Calculated properties

## Ca1 Pb1 Sr2 Te4 (space group #10)
HSE06 results
compression modulus: 37 GPa

## Cu1 Ga2 Mg6 (space group #189)
PBEsol results
compression modulus: 52 GPa

## Co2 Fe1 Ni5 (space group #10)
PET-OMat-S (machine-learned potential) results
compression modulus: 183 GPa

## MgCdHg2Se4 (space group P3m1)
PBEsol results
compression modulus: 50 GPa

## Cd1 Hg1 S4 Zn2 (space group #82)
Stillinger-Weber (force field) results
compression modulus: 74 GPa

## Ca2 Cu1 Si1 (space group #225)
PET-OMAD-S (machine-learned potential) results
compression modulus: 49 GPa

## Ta3S2 (space group I4/mmm)
HSE06+D3(BJ) results
compression modulus: 202 GPa

## Zr2InZn (space group P4/mmm)
HSE06 results
compression modulus: 102 GPa

## Ag4 Pd2 Pt3 (space group #42)
PBEsol results
compression modulus: 186 GPa

## As2 Mg2 Na1 Rb1 (space group #99)
PBEsol results
compression modulus: 23 GPa

## SrSc2HfO6 (space group R3)
HISS results
compression modulus: 163 GPa

## Ag1 H6 Na1 Pt1 (space group #149)
PBEsol results
compression modulus: 32 GPa

## Ca1 Cu1 Si3 (space group #107)
PBEsol results
compression modulus: 92 GPa

## ordered Mg$_{0.5}$Cd$_{0.5}$F$_2$ (space group #109)
PBEsol results
compression modulus: 88 GPa

## Rh2FeAl (space group P4/mmm)
MACE-MPA-0 (machine-learned potential) results
compression modulus: 218 GPa

## Au1 Bi1 Mg1 (space group #166)
PET-OMat-S (machine-learned potential) results
compression modulus: 62 GPa

## Al1 Ga3 In2 P6 (space group #115)
SG4 results
compression modulus: 80 GPa

## C1 Hf2 S1 (space group #166)
PBEsol results
compression modulus: 178 GPa

## Co1 Fe1 Pd4 Ta2 (space group #65)
PBEsol results
compression modulus: 232 GPa

## Al3 Nb1 Ti2 (space group #164)
PBEsol results
compression modulus: 123 GPa

## ordered Cs$_2$S$_{0.5}$Se$_{0.5}$ (space group #166)
PET-OMAD-S+D3(BJ) (machine-learned potential) results
compression modulus: 16 GPa

## H2 In2 Sr1 (space group #164)
HSEsol results
compression modulus: 42 GPa

## Ir1 Ru1 Se6 Sr1 (space group #149)
HSE06 results
compression modulus: 86 GPa

## O7 Sb2 Sc2 Sr1 (space group #155)
MACE-MPA-0 (machine-learned potential) results
compression modulus: 37 GPa

## ordered Ge$_{0.5}$Si$_{0.5}$S$_2$ (space group #82)
PBEsol results
compression modulus: 24 GPa

## Ru1 V3 (space group #223)
r2SCAN results
compression modulus: 240 GPa

## Sr2MgZn (space group P4/mmm)
PET-OMat-S (machine-learned potential) results
compression modulus: 22 GPa

## α-Sr
r2SCAN results
compression modulus: 12 GPa
experimental value: bulk modulus 11.7 GPa

## IrNi (space group P4/mmm)
PBEsol results
compression modulus: 310 GPa

## Ni1 P2 Si1 (space group #115)
PBEsol results
compression modulus: 119 GPa

## ordered Ta$_{0.5}$Nb$_{0.5}$Ni$_3$ (space group #65)
PET-OMAD-S (machine-learned potential) results
compression modulus: 218 GPa

## As2 In4 P1 Sb1 (space group #115)
PET-OMat-S (machine-learned potential) results
compression modulus: 47 GPa